First-principles data

| Crystal | Case | Functional | Remark | Result |
|---|---|---|---|---|
| Bi2SiO5 (110) with a Re (10-10) overlayer | - | r2SCAN+rVV10 with HSE06 band edges | this method failed a lab check: a barrier's change between two metals on one substrate | hole injection barrier 2.57 eV |
| Si(001)/PtSi(001) heterointerface with Se atoms occupying Si sites | at a coverage of 0.84 × 10¹⁴ atoms cm⁻² | r2SCAN | an idealized interface; this method failed its lab check | dopant energy on the Si sublattice deep inside PtSi, relative to the primary interface site 2.55 eV |